First-principles data

DFT-r2SCAN gives ordered Ta3Se0.5S0.5 (Pm-3) (remark: doubtful: the cell and its end members may not have kept one structure) a mixing enthalpy with respect to Pm-3n Ta3Se and Pm-3n Ta3S of 6.333 meV atom⁻¹.